Calculated properties

## interstitial Ga atom in the vicinity of the a-Al2O3/a-InGa3Zn2O8 interface, 1.8 Å into the amorphous InGa3Zn2O8 from interface 1, bonded to 4 O at charge +3, bonded to 3 O + 1 Zn at charge +1
HSE06 results
remark: one site in one model
total spin magnetisation in charge state +2: 1 μ_B
shortest bond length of the Ga atom, to O, charge state +2: 1.849 angstrom
net atomic charge on the Ga atom from IAO population analysis, charge state +2: 0.69 e
maximum Hirshfeld spin moment on a single atom (Ga), charge state +2: 0.41 μ_B